Simulation summary

Task: estimate the harmonic transition-state theory on RPBE//rev-vdW-DF2 result for BH$_2$OC(CH$_3$)(CHC(CH$_3$)(O))* → BHOC(CH$_3$)(CHC(CH$_3$)(O))* + H* on Ru(10$\bar{1}$5).
Answer: log10 k$_{fwd}$ (s⁻¹) at 200 °C 13.0, log10 k$_{fwd}$ (s⁻¹) at 300 °C 13.1, log10 k$_{fwd}$ (s⁻¹) at 400 °C 13.1, log10 of the reverse rate constant in s⁻¹ at 300 °C, per site at unit coverages 8.3 and common logarithm of the reaction probability per molecule striking the surface from the gas at 300 °C 0.0

Task: estimate the harmonic transition-state theory on RPBE//rev-vdW-DF2 result for *W(C$_2$H$_5$)F$_4$ → *W(C$_2$H$_5$)F$_3$ + *F over W(110) (remark: no saddle, as the path falls straight to the products).
Answer: log10 k$_{fwd}$ (s⁻¹) at 200 °C 12.0, log10 k$_{fwd}$ (s⁻¹) at 300 °C 12.1, log10 k$_{fwd}$ (s⁻¹) at 400 °C 12.2 and log10 of the reverse rate constant in s⁻¹ at 300 °C, per site at unit coverages 7.0

Q: What does harmonic transition-state theory on RPBE//rev-vdW-DF2 give for the surface reaction IrCl(CO)$_3$(ads) + Si(ads) → Ir(CO)$_3$(ads) + SiCl(ads) on Ir(111)?
A: The base-10 logarithm of the per-site forward rate constant in s⁻¹ at 200 °C and unit coverages is 9.5, the base-10 logarithm of the per-site forward rate constant in s⁻¹ at 300 °C and unit coverages is 10.1, the base-10 logarithm of the per-site forward rate constant in s⁻¹ at 400 °C and unit coverages is 10.5 and the log10 of the reverse rate constant in s⁻¹ at 300 °C, per site at unit coverages is -2.0.

Q: What does harmonic transition-state theory on RPBE//rev-vdW-DF2 give for *CH$_3$CHCH$_2$ → *CH$_3$CHCH + *H over Mo(321)?
A: The log10 k$_{fwd}$ (s⁻¹) at 200 °C is 6.4, the log10 k$_{fwd}$ (s⁻¹) at 300 °C is 7.6, the log10 k$_{fwd}$ (s⁻¹) at 400 °C is 8.4, the log10 of the reverse rate constant in s⁻¹ at 300 °C, per site at unit coverages is 5.5 and the common logarithm of the reaction probability per molecule striking the surface from the gas at 300 °C is -2.4.

Task: estimate the harmonic transition-state theory on RPBE//rev-vdW-DF2 result for the elementary step SiH$_2$CH$_3$* + * → CH$_3$* + SiH$_2$* on Si-terminated NbSi$_2$(10$\bar{1}$2).
Answer: log10 k$_{fwd}$ (s⁻¹) at 200 °C 0.2, log10 k$_{fwd}$ (s⁻¹) at 300 °C 2.4, log10 k$_{fwd}$ (s⁻¹) at 400 °C 4.0 and log10 of the reverse rate constant in s⁻¹ at 300 °C, per site at unit coverages 2.1

Task: estimate the harmonic transition-state theory on RPBE//rev-vdW-DF2 result for the ligand detachment step on RuAl(100) with Al termination (Ru(CH3CH(CH2)CH3)Cl3* → RuCl3* + CH3CH(CH2)CH3*).
Answer: log10 k$_{fwd}$ (s⁻¹) at 200 °C 0.1, log10 k$_{fwd}$ (s⁻¹) at 300 °C 2.3 and log10 k$_{fwd}$ (s⁻¹) at 400 °C 3.9

Q: What does harmonic transition-state theory on rev-vdW-DF2 give for the reaction Ta(N(CH3)2)5* → Ta(N(CH3)2)4* + N(CH3)2* on Al-terminated Al3Ta(110) (remark: this method missed its lab check on barriers)?
A: The log10 k$_{fwd}$ (s⁻¹) at 200 °C is 3.3, the log10 k$_{fwd}$ (s⁻¹) at 300 °C is 4.2, the log10 k$_{fwd}$ (s⁻¹) at 400 °C is 4.9, the log10 of the reverse rate constant in s⁻¹ at 300 °C, per site at unit coverages is -8.3 and the common logarithm of the reaction probability per molecule striking the surface from the gas at 300 °C is -7.0.

Q: What does harmonic transition-state theory on RPBE//rev-vdW-DF2 give for the elementary step CC(O)CHC(C)O* + * → CC(O)CHCO* + C* on Rh(211) (remark: a much lower path may exist)?
A: The log10 k$_{fwd}$ (s⁻¹) at 200 °C is 2.2, the log10 k$_{fwd}$ (s⁻¹) at 300 °C is 4.4, the log10 k$_{fwd}$ (s⁻¹) at 400 °C is 6.0 and the log10 of the reverse rate constant in s⁻¹ at 300 °C, per site at unit coverages is 2.1.